Formula, System, Functional, Remark, Electron affinity [eV]
NbNaCl₆, "2D form, both in-plane lattice constants changed by +1.5%", HSE06@PBE, -, 4.7
WMoTe4, sheet, optB88-vdW, -, 3.9
LiO4Cl, sheet, DFT (LDA), -, 2.0
GeSb2Se4, "sheet, -1% uniaxial strain in its plane, at right angles to a shortest lattice vector", RPBE, doubtful, 4.5